Simulation summary

gas-phase ion-pair formation e⁻ + Sn(NEtMe)2 → Sn(NEtMe)⁻ + NEtMe⁺ (rearranged) + e⁻ by PBE0-D3(BJ)//ωB97X-D3(BJ) (remark: not checked against measurements) => reaction threshold energy from thermochemistry at 0 K 6.97 eV